clean (100) surface of TiN, (benzene)(1,3-cyclohexadiene)ruthenium adsorbed, in-plane cell area 1.16 nm²
functional: rev-vdW-DF2//r²SCAN+rVV10
remark: not checked against measurements; the adsorbed molecule has a nearly broken bond
molecular adsorption energy (negative if bound): -0.90 eV

amorphous Si3N4 surface with 4.3 NH2 nm⁻² and 4.3 NH nm⁻², MoO2Br2 adsorbed on a full inhibitor layer of acetic acid (bound by AcOH + NH2* → C2H3O2* + NH3; 4.3 per nm²), in-plane cell area 1.16 nm²
functional: rev-vdW-DF2//r²SCAN+rVV10
remark: not checked against measurements; one patch of a glass that a learned potential made; the slab has a lower form
molecular adsorption energy (negative if bound): -0.74 eV

amorphous SiO2 with 4.1×10¹⁴ OH/cm², (benzene)(1,3-cyclohexadiene)ruthenium adsorbed on a full inhibitor layer of bis(dimethylamino)dimethylsilane (bound by SiMe2(NMe2)2 + H* → SiC4H12N* + C2H7N; 2.1 per nm²), less one molecule per cell,, in-plane cell area 1.45 nm²
functional: rev-vdW-DF2//r²SCAN+rVV10
remark: not checked against measurements; one patch of a glass that a learned potential made; the reference layer relaxed to a lower form; the slab has a lower form
molecular adsorption energy (negative if bound): -0.72 eV

amorphous Al2O3 with 7.2×10¹⁴ OH/cm², Hf(NO3)4 adsorbed, in-plane cell area 1.11 nm²
functional: optB88-vdW//r²SCAN+rVV10
remark: not checked against measurements; includes a surface proton's move; one patch of a glass that a learned potential made; the slab has a lower form
molecular adsorption energy (negative if bound): -2.33 eV

hydroxylated monoclinic ZrO2(-111) facet bearing 4.5 bridging OH groups per square nanometer, MoO2Cl2 adsorbed on a full inhibitor layer of bis(dimethylamino)dimethylsilane (bound by SiMe2(NMe2)2 + H* → SiC4H12N* + C2H7N; 2.3 per nm²), in-plane cell area 1.33 nm²
functional: r²SCAN+rVV10
remark: not checked against measurements; the reference layer relaxed to a lower form
molecular adsorption energy (negative if bound): -0.35 eV

clean Ru(0001) surface, bis(ethylcyclopentadienyl)ruthenium adsorbed on a full inhibitor layer of butanethiol (bound by BuSH → C4H9S* + ½ H2; 5.7 per nm²), less one molecule per cell,, in-plane cell area 1.57 nm²
functional: rev-vdW-DF2//r²SCAN+rVV10
remark: not checked against measurements
molecular adsorption energy (negative if bound): -0.61 eV

bare W(110), (cyclopentadienyl)tris(dimethylamido)hafnium adsorbed on a full inhibitor layer of N,N-dimethylaniline (bound by PhNMe2 → C8H10N* + ½ H2; 2.0 per nm²), less one molecule per cell,, 1.48 nm² cell
functional: r²SCAN+rVV10
remark: not checked against measurements
molecular adsorption energy (negative if bound): -2.15 eV

amorphous HfO2 with 6.7×10¹⁴ OH/cm², bis(ethylcyclopentadienyl)ruthenium adsorbed on a full inhibitor layer of butylphosphonic acid (bound by BuPO3H2 + OH* → PC4H10O3* + H2O; 3.3 per nm²), in-plane cell area 1.19 nm²
functional: HSE06-D3(BJ)//r²SCAN+rVV10
remark: not checked against measurements; one patch of a glass that a learned potential made
molecular adsorption energy (negative if bound): -0.79 eV

clean Cu(111) surface, tetrakis(tert-butoxo)hafnium adsorbed on a full inhibitor layer of aniline (bound by aniline → C6H6N* + ½ H2; 5.4 per nm²), less one molecule per cell,, in-plane cell area 1.48 nm²
functional: optB88-vdW//r²SCAN+rVV10
remark: not checked against measurements
molecular adsorption energy (negative if bound): -1.17 eV

clean Mo(110) surface, MoO2Cl2 adsorbed on a full inhibitor layer of butylphosphonic acid (bound by BuPO3H2 → PC4H10O3* + ½ H2; 5.9 per nm²), in-plane cell area 1.54 nm²
functional: rev-vdW-DF2//r²SCAN+rVV10
remark: not checked against measurements; the adsorbed precursor is ionized, so this holds only at about one per cell
molecular adsorption energy (negative if bound): -0.65 eV